Simulation summary

LDA run on monoclinic Y2I3 [C2/m, no. 12], neutral vacancy on the iodine sublattice (V_I) (site 3 of 3), 30-atom supercell finished: total magnetic moment per cell = 0.999 Bohr magnetons, highest spin magnetic moment among all atomic sites = 0.184 Bohr magnetons
WC run on trigonal ZnCd2MgSe4 [P3m1, no. 156], phosphorus replacing selenium (P_Se) (next to 3 Mg and 1 Zn), 1 out of 16 (remark: doubtful: the moment doesn't fit the electron count, so bands are partly filled on this k-mesh) finished: total magnetic moment per cell = 0.720 Bohr magnetons, highest spin magnetic moment among all atomic sites = 0.152 Bohr magnetons
DD-r²SCANH run on trigonal ordered HfS1.5Se0.5 [P3m1, no. 156], arsenic replacing sulfur (As_S) (site 1 of 6), doped with 4.17% arsenic (remark: doubtful) finished: total magnetic moment per cell = 0.000 Bohr magnetons, highest spin magnetic moment among all atomic sites = 0.000 Bohr magnetons
PBEsol+SOC run on triclinic Nb2Gd2PO7 [P1, no. 1], two solute atoms far from each other (remark: doubtful) finished: total magnetic moment per cell = 27.82 Bohr magnetons, highest spin magnetic moment among all atomic sites = 6.739 Bohr magnetons, maximum absolute site-resolved orbital moment m_orb = 0.025 Bohr magnetons
SOGGA run on rhombohedral PtSn3S7Te [R3m, no. 160], chromium replacing platinum (Cr_Pt), 1 out of 4 (remark: doubtful: the moment doesn't fit the electron count, so bands are partly filled on this k-mesh) finished: total magnetic moment per cell = 2.31 Bohr magnetons, highest spin magnetic moment among all atomic sites = 2.717 Bohr magnetons
PBEsol run on Cd3AsI3 [Pm], neutral As vacancy, 28-atom cell (remark: doubtful) finished: total magnetic moment per cell = 0.333 Bohr magnetons, highest spin magnetic moment among all atomic sites = 0.027 Bohr magnetons
r2SCAN run on hexagonal Sn2NiY6 [P-62m, no. 189], neutral nickel-on-tin antisite defect (Ni_Sn), 27-atom supercell (remark: doubtful) finished: total magnetic moment per cell = 9.412 Bohr magnetons
r²SCAN+rVV10 run on cubic NbTa3K4O12 [Im-3m, no. 229], zirconium replacing tantalum (Zr_Ta), 1 out of 6 (remark: doubtful) finished: total magnetic moment per cell = 0.332 Bohr magnetons, highest spin magnetic moment among all atomic sites = 0.034 Bohr magnetons
r²SCAN50 run on chalcopyrite MgSiP2, sodium replacing magnesium (Na_Mg), 1 out of 16 (remark: doubtful) finished: total magnetic moment per cell = 1 Bohr magnetons
PBEsol run on Ti3Pt3GeSi2 [Imm2], neutral Ti vacancy (site 2 of 2), 36-atom cell (remark: doubtful: the moment doesn't fit the electron count, so bands are partly filled on this k-mesh) finished: total magnetic moment per cell = 1.384 Bohr magnetons, highest spin magnetic moment among all atomic sites = 0.088 Bohr magnetons
r2SCAN run on rhombohedral IrCa4O6 [R-3c, no. 167], sulfur replacing oxygen (S_O), 1 out of 24 finished: total magnetic moment per cell = 4 Bohr magnetons, highest spin magnetic moment among all atomic sites = 0.529 Bohr magnetons
r2SCAN run on triclinic Cr2Ag2O7 [P-1, no. 2], lead replacing silver (Pb_Ag) (5-fold site), 1 out of 8 finished: total magnetic moment per cell = 1 Bohr magnetons, highest spin magnetic moment among all atomic sites = 0.741 Bohr magnetons
rVV10 run on monoclinic PdSiS2Se [C2/m, no. 12], phosphorus replacing selenium (P_Se), 1 out of 6 finished: total magnetic moment per cell = 1 Bohr magnetons, highest spin magnetic moment among all atomic sites = 0.275 Bohr magnetons
r²SCAN+D4 run on monoclinic Al4GaB3N8 [Cm, no. 8], neutral vacancy on the aluminum sublattice (V_Al) (site 4 of 4), 32-atom supercell finished: total magnetic moment per cell = 3 Bohr magnetons, highest spin magnetic moment among all atomic sites = 0.590 Bohr magnetons
DSH run on trigonal Sr2RaS3 [P-3m1, no. 164], neutral vacancy on the radium sublattice (V_Ra), 24-atom supercell (remark: doubtful) finished: total magnetic moment per cell = 2 Bohr magnetons
r²SCAN+D4 run on rhombohedral Bi2AuRb2Cs3 [R-3m, no. 166], neutral vacancy on the cesium sublattice (V_Cs) (next to 6 Bi, 2 Cs and 6 Rb), 32-atom supercell finished: total magnetic moment per cell = 1 Bohr magnetons, highest spin magnetic moment among all atomic sites = 0.045 Bohr magnetons